{"compound": "fluorine loss from adsorbed SiH3F (SiH3F* → SiH3* + F*) on the Si/Ti-terminated C54-TiSi2(131) slab with bulk axes a < b < c", "method": "optB88-vdW//rev-vdW-DF2", "remark": "not checked against measurements", "reaction energy (each species adsorbed separately) [eV]": -1.03}
{"compound": "unpassivated silicon (100) in the p(2×2) tilted-dimer structure", "system": "surface Si atom (bonded to 3 Si, and to O of the adsorbate; 0.3 Å below the adsorbate-free surface's top heavy atom) beside the adsorbed product of the step MoO2Cl2 → MoO2Cl* + Cl*, adsorbed at an areal density of 0.85/nm²", "method": "PBEsol ΔSCF on r2SCAN+rVV10 geometries", "remark": "its lab check passed, but had no case like this; the product may have lower forms; less sure, as electrons probably drifted into a level that the hole pulls down", "core-level Si 2p3/2 binding energy (from the vacuum level of the adsorbate-free surface, calibrated to one measured line) [eV]": 105.14, "core-level Si 2p3/2 binding-energy shift (relative to the substrate's own line) [eV]": 0.80}
{"compound": "tetragonal (P42/nmc) HfO2 with La on 12.5% of the cation sites and compensating vacancies on 3.12% of the O sites", "system": "stress-free, one quasi-random Hf28La4O62 cell", "method": "HSE06 hybrid DFT", "remark": "not checked against measurements; the tetragonal cell is distorted, and is tetragonal only on average; nearer to cubic than to tetragonal", "computed band gap (counting any defect levels) [eV]": 5.64}
{"compound": "F/AlN(0001) at θ = 0.75 F per surface Al", "system": "Hf atom (bonded to 4 Cl, and to 2 F of the surface) of intact adsorbed HfCl4, adsorbed at an areal density of 1.00/nm²", "method": "HSE06 ΔSCF on r2SCAN+rVV10 geometries", "remark": "not checked against measurements; the slab has an unscreened polarization field; a bond of the surface opens; less sure for a transition metal in a compound", "core-level Hf 4f7/2 binding-energy shift (relative to Hf bonded to 4 Cl in gaseous HfCl4) [eV]": -0.24}
{"compound": "a free-standing (001) film of 2 cation layers cut from tetragonal (P42/nmc) Hf0.5Zr0.5O2", "system": "indexed on a 3.6 × 3.6 × 5.2 Å cell, Hf and Zr in alternate planes, in-plane lattice relaxed, with areas as cut, bare, held to its symmetry", "method": "HSE06 on r2SCAN+rVV10 geometries", "remark": "not checked against measurements; keeps its phase only while its symmetry is held; the k-mesh can miss a band edge", "ionisation energy (mean of both faces) [eV]": 9.44, "electron affinity (mean of both faces) [eV]": 2.97, "computed band gap (counting any surface states) [eV]": 6.47}
{"compound": "the reaction ZrCl2* → ZrCl* + Cl* on Si-terminated ZrSi2(021) (axes c < a < b)", "method": "harmonic transition-state theory on rev-vdW-DF2", "remark": "this method missed its lab check on barriers; the barrier may be too low, as DFT didn't follow the whole path", "log10 of the forward rate constant in s⁻¹ (200 °C)": 3.7, "log10 of the forward rate constant in s⁻¹ (300 °C)": 5.3, "log10 of the forward rate constant in s⁻¹ (400 °C)": 6.4, "log10 of the backward rate constant in s⁻¹ (300 °C, per site at unit coverages)": 5.8}
{"compound": "H/NiSi(111) (Ni/Si termination, Si precoverage 7.8 nm⁻²)", "system": "simulation cell of 1.16 nm² in the surface plane", "method": "rev-vdW-DF2", "remark": "the surface itself rearranges", "shortest bond from adsorbate H to surface Si [Å]": 1.51}
{"compound": "beta-silicon nitride", "space_group": "P63/m", "system": "nitrogen monovacancy next to oxygen substituting for nitrogen, charge -1, Cs symmetry, atom: the defect's O, with 2 Si as neighbours", "method": "r2SCAN meta-GGA", "single-atom (Einstein) wavenumber (stiffest axis, with all other atoms held) [cm-1]": 860, "single-atom (Einstein) wavenumber (middle axis, with all other atoms held) [cm-1]": 511, "single-atom (Einstein) wavenumber (softest axis, with all other atoms held) [cm-1]": 360}
{"compound": "dissociative ionization of gaseous WF3Cl3 into WF3Cl2 + Cl⁺ + 2 e⁻ by electron impact", "method": "CCSD(T)//ωB97X-D3(BJ)", "remark": "not checked against measurements; some of this molecule's thresholds have a large triples correction", "thermochemical threshold energy at 0 K [eV]": 15.49}
{"compound": "fcc gold", "system": "palladium–vacancy pair moving on the gold sublattice, path: the lowest for long-range travel", "method": "r2SCAN meta-GGA", "migration barrier [eV]": 0.96}
{"compound": "amorphous InGaZnO_x (In/Ga/Zn molar ratio 2/1/1)", "system": "Ga atom (neighbours O at 1.78, 1.80 and 1.85 Å; nearest metal In at 3.04 Å; 2.18 Å from the defect) at an O vacancy (charge +1; the missing O was bonded to 3 In and 1 Ga; nearest metals In at 1.9 Å, Ga at 2.2 Å, In at 2.7 Å, In at 3.4 Å and In at 3.6 Å)", "method": "HSE06 on r2SCAN geometries", "remark": "a learned potential made the glass; this form is never the stable one in HSE06", "net s spin on the atom (in its PAW sphere) [electrons]": 0.031, "net p spin on the atom (in its PAW sphere) [electrons]": 0.058, "net d spin on the atom (in its PAW sphere) [electrons]": 0.016}
{"compound": "extra Al in BPSG doped at 3 B and 2 P per 14 Si", "system": "q = +1, cell-to-cell mean", "method": "r2SCAN meta-GGA", "remark": "the glass is a bond-switching model", "Bader charge of Al (at the start of migration) [e]": 2.60, "net spin moment (at the start of migration) [μB]": 0, "distance from Al to its nearest atom (at the start of migration) [Å]": 1.70, "strain energy of the glass (at the start of migration) [eV]": 9.86}